| compound | symmetry | system | method | result |
|---|---|---|---|---|
| PtNiSi4 | R-3m | at 2 GPa | LAK | N(E) within ~0.2 eV of E_F 0.296 states/eV per atom |
| Li3Ga2 | R-3m, #166 | - | vdW-DF-C09 | N(E) within ~0.2 eV of E_F 0.189 states/eV per atom |
| AlB3N3P | P3m1, #156 | P = 0.5 GPa | GFN1-xTB (tight binding) | N(E) within ~0.2 eV of E_F 0.059 states/eV per atom |
| Sc3Ta3Bi2 | Amm2, #38 | P = 2 GPa | DFT-r2SCAN | N(E) within ~0.2 eV of E_F 0.886 states/eV per atom |
| Ag2NiSn | F-43m, #216 | same cell size and shape as Cu2NiSn | DFT (LDA) | N(E) within ~0.2 eV of E_F 0.305 states/eV per atom; avg. Fermi velocity v_F 10.50 10⁵ m/s; largest local magnetic moment (spin contribution) 0.000 μB |
| Hf3TiAl2C2 | P3m1 | +1.5% biaxial strain in the (10-10) plane | LAK | N(E) within ~0.2 eV of E_F 0.294 states/eV per atom |
| MoReS2Se2 | P-6m2, #187 | +1% (0001) biaxial strain | r²SCAN+rVV10 | N(E) within ~0.2 eV of E_F 0.547 states/eV per atom |
| ordered NbSe0.5Te1.5 | - | two-dimensional (2D) nanosheet, uniaxial Δa/a_0 = +1.6% at fixed transverse dimensions, with a the shortest lattice vector | DFT (LDA) | N(E) within ~0.2 eV of E_F 0.886 states/eV per atom |
| Pb2Si | Imm2, #44 | -0.75% [100] uniaxial strain | DFT (LDA) | N(E) within ~0.2 eV of E_F 0.202 states/eV per atom; energy difference ΔE with respect to the unstrained lattice 0.261 meV per atom; stress along the uniaxial loading direction (positive for tension) -0.256 GPa |
| NbW | Cmmm, #65 | - | SCAN | N(E) within ~0.2 eV of E_F 0.607 states/eV per atom |
| RuPdZnPb | P4mm, #99 | - | DFT (LDA) | N(E) within ~0.2 eV of E_F 0.422 states/eV per atom; avg. Fermi velocity v_F 4.921 10⁵ m/s |
| Ge2Si5C | Pmm2, #25 | sheared by +1.8% between the [010] and [001] axes | DFT-PBEsol | N(E) within ~0.2 eV of E_F 0.053 states/eV per atom; energy difference ΔE with respect to the unstrained lattice 1.431 meV per atom; shearing stress 1.412 GPa |